Simulation summary

Task: estimate the CCSD(T)//ωB97X-D3(BJ) result for O⁺ fragment ion production via e⁻ + YOCl → YCl + O⁺ + 2e⁻ in the gas phase (remark: not checked against measurements).
Answer: thermochemical threshold at 0 K 19.99 eV